GGA-PBEsol run on WCo2Ni2Al5 (R3m) finished: volume = 12 Å³/atom
SevenNet-l3i5 (machine-learned potential) run on ordered NaBr0.5I0.5 (Imma) finished: bulk modulus = 17 GPa
GGA-PBEsol run on Fe4Co5 (I4/mmm) finished: lowest optical phonon at the zone centre (negative if imaginary) = 102.0 cm⁻¹
HISS run on Ni2Cu7 (Immm) finished: theoretical band gap = 0.0 eV